DFT results

hydroxylated α-cristobalite SiO2(101) with 4.9 single silanols per nm², reaction O-H* + VCl4 → O-VCl3* + HCl (first ligand exchange), slab model with a 1.63 nm² lateral cell by r²SCAN+rVV10 (remark: this method missed its lab check on barriers) → surface reaction barrier from the adsorbed reactant, E_act 0.63 eV, ΔE_TS with reactants at infinite separation as reference -0.02 eV, reverse barrier from the adsorbed products 0.32 eV, overall reaction barrier, maximum energy rise from any state to a subsequent state, including product desorption 0.65 eV
slab of hexagonal wurtzite Al0.86Sc0.14N(0001) in contact on both sides with the W-terminated surface of short-circuited WN(0001) electrodes, t = 8 cation layers, ordered zigzag chains of minority cations, WN (NiAs type) strained to film, monodomain, abrupt interfaces by spin-polarized r²SCAN+rVV10 on geometries relaxed without spin (remark: the same calculation in HSE06 missed its lab check) → Φ_n (P pointing away from the interface) 1.36 eV, n-type Schottky barrier with polarisation pointing towards the interface 2.11 eV, hole Schottky barrier height with polarization pointing away from the interface 2.57 eV, hole injection barrier at the electrode to which the polarization points 1.82 eV
AlN(11-20) (clean surface), reaction GaCl3(g) → GaCl2* + Cl* (dissociative adsorption; GaCl2 goes to the Al atom and Cl to the N atom) at two bonded surface atoms (bare Al and bare N), simulation box cross-sectional area: 1.07 nm2 by HSE06-D3(BJ)//r²SCAN+rVV10 (remark: r2SCAN+rVV10 missed its lab check on barriers) → E(TS) − E(adsorbed reactants) 3.20 eV, saddle-point energy relative to the reactant asymptote -0.57 eV
non-crystalline Ga-Zn oxide of metal composition Ga:Zn = 1:5, Zn atom (neighbours O at 1.90, 1.92 and 1.92 Å; nearest metal Zn at 3.12 Å; 2.57 Å from the defect) at an O vacancy (charge +2; the missing O was bonded to 1 Ga and 3 Zn; nearest metals Zn at 2.0 Å, Zn at 2.4 Å, Zn at 2.6 Å, Ga at 2.6 Å and Zn at 3.0 Å) by r2SCAN (remark: such values missed their lab check; a learned potential made the glass) → zinc-67 quadrupolar coupling C_Q 48.9 MHz, asymmetry η_Q of the quadrupole coupling tensor 0.07
zinc-blende GaP (F-43m), O on P's site next to a vacancy of Ga, charge -2, C3v symmetry, local vibrational mode: the highest of 2, 2-fold degenerate by HSE06 at r²SCAN's lattice (remark: the cell may be too small) → harmonic frequency calculated in the 64-atom host supercell with one k-point 442 cm⁻¹
tetragonal ZrSiO4 (I41/amd), P-on-Si substitution (P_Si), charge -2, spin 1/2, about C1 symmetry, nucleus: P with 3 O at 1.65 to 1.83 Å and 1 Si at 2.45 Å, part of the defect and with the most spin by DD-PBE0 on HSE06 geometries (remark: this charge is never the stable one; the isotropic part lacks core polarization) → ³¹P isotropic hyperfine interaction a_iso 1813 MHz, ³¹P anisotropic hyperfine coupling constant b (A∥ = a + 2b) 186 MHz
amorphous Al2O3 with a surface OH density of 7.2 nm⁻², band of the bend of OH bonded to three Al (the higher in wavenumber of 2 such; one mode per cell) at the reacting site before the step O-H* + HfCl4 → O-HfCl3* + HCl, computational cell 1.1 nm² in area by PBEsol (remark: not checked against measurements; one small patch, and a learned potential made the glass; other bonds also changed, which the equation doesn't show) → out-of-plane IR intensity per cell 0.4 km/mol
Ni(CO)4 adsorbed on the Si-terminated NiSi2(111) surface precovered with 15.6 Si atoms/nm², slab area 1.15 × 10⁻¹⁴ cm² per cell by rev-vdW-DF2 → net Bader charge of the adsorbate -0.06 e, adsorbate-induced work function change -0.12 eV, maximum harmonic vibrational wavenumber of the adsorbate 2097 cm⁻¹
hafnon (HfSiO4), Ti–Al complex (Ti_Hf–Al_Si), in the q = -1 charge state by r2SCAN (remark: such values missed their lab check) → O 1s E_B(defective) − E_B(pristine) in the initial-state picture for an atom 0.5 Å from the defect centre -0.54 eV, O 1s E_B(defective) − E_B(pristine) in the initial-state picture for an atom 2.3 Å from the defect centre -0.35 eV, O 1s E_B(defective) − E_B(pristine) in the initial-state picture for an atom 2.4 Å from the defect centre -0.35 eV, O 1s E_B(defective) − E_B(pristine) in the initial-state picture for an atom 2.7 Å from the defect centre -0.34 eV, initial-state O 1s core-level binding energy shift relative to the pristine crystal, averaged over 2 atoms at 2.8 Å from the defect center (lower value of 2 inequivalent site types at that distance) -1.06 eV, O 1s BE(defective) − BE(pristine), initial state only, 2-atom mean for the higher-valued of 2 kinds of site at 2.8 Å from the defect centre -0.18 eV
In-Ga-Zn oxide (amorphous, 3:2:1 metal atomic ratio), Ga atom (bonded to 3 O and 1 H; to 4 O without the defect; 1.68 Å from the defect) at an O vacancy holding one H (charge -1; as H on metal; the missing O was bonded to 2 In and 2 Ga; nearest metals Ga at 1.7 Å, Ga at 1.9 Å, In at 2.9 Å, In at 3.4 Å and In at 3.4 Å) by r2SCAN (remark: such values missed their lab check; a learned potential made the glass; it may ionize in a larger cell; metals trap two of the electrons, and in HSE06 such forms are almost never as stable as charge +1; includes a lasting rearrangement of the glass) → NQCC C_Q for Ga-71 -23.4 MHz, asymmetry η_Q of the quadrupole coupling tensor 0.60
non-crystalline In-Ga oxide of metal composition In:Ga = 1:2, O atom (bonded to 1 In and 2 Ga; 3.14 Å from the defect) at interstitial H (charge +1; as a hydroxyl; nearest metals Ga at 2.6 Å, Ga at 2.6 Å, Ga at 2.7 Å, Ga at 3.1 Å and In at 3.3 Å) by r2SCAN (remark: such values missed their lab check; a learned potential made the glass; includes a lasting rearrangement of the glass) → ¹⁷O quadrupolar coupling constant C_Q 4.67 MHz, asymmetry η_Q of the quadrupole coupling tensor 0.28
hexagonal La2O3 (P-3m1), Cr-on-La substitution (Cr_La), spin state with total moment 4 μB for defect charge -1 and 5 μB for defect charge -2, metastable form of the defect at charge -1 by HISS (remark: one charge is never the lowest (negative U); the spin is unsure) → mass-weighted structural difference ΔQ = (Σ m_i ΔR_i²)^½ between charge states -1 and -2 4.18 amu^½ Å, ΔR_max between charge states -1 and -2 0.41 Å
elementary step Rh(CH2CHCH2)3* + O* → Rh(CH2CHCH2)2(CH2CHCH)* + OH* on Rh(100) by r²SCAN+rVV10//rev-vdW-DF2 (remark: this method puts whole depositions too far uphill; a bond is so stretched that an adsorbate may be little more than its pieces) → reaction energy E_rxn, non-interacting separate adsorbates -0.59 eV
Si-substituted GaAlAs2 (P-4m2, 1.56% of As atoms replaced, dopant density 3.4×10²⁰ cm⁻³), atomically ordered alloy, neutral dopants on a regular lattice, r2SCAN cell of the dopant-free crystal, SOC off by TASK on r²SCAN geometries (remark: not checked against measurements) → relative band velocity at E_F (doped/undoped, with the dopant-array band-folding correction) 0.93, spectral weight of the band crossing E_F after unfolding 82 %, site-projected band weight on Si (Fermi surface) 5.9 %, projected weight of the undoped band on the atom to be replaced, at the Fermi surface 1.2 %
aqueous conversion of [Fe(C6H4O2)(OH)(H2O)2]⁻ (distorted trigonal bipyramidal, quintet, ligand bound by 2 phenolic O) to [Fe(C6H4O2)(OH)]⁻ (trigonal planar, quintet, ligand bound by 2 phenolic O), balanced by liquid water; ligand, in any protonation state: catecholate by ωB97M-V/SMD//B3LYP-D4 with no outer waters (remark: not checked against measurements) → standard Gibbs energy difference (products − reactants) at 25 °C 8.6 kJ mol⁻¹
single cobalt adatom at an A-type step, with its square microfacet, on Pd(111) by transition-state theory on PBEsol (remark: the same calculation in r2SCAN+rVV10 missed its lab check on barriers; the adatom is metastable, as it's lower once it enters or rearranges the surface; the prefactor is assumed, and may be tenfold off; only a scale, as the barrier is under 3 kT) → interlayer mass-transport rate per path, exchange mechanism, downward, at 400 °C 2.1e+11 s⁻¹